First-principles data

1. ScTaC2 (No. 160): sX-LDA electronic DOS in a window of about ±0.2 eV centered on the Fermi energy 0.232 states/eV per atom, Fermi velocity averaged over the Fermi surface 2.481 10⁵ m/s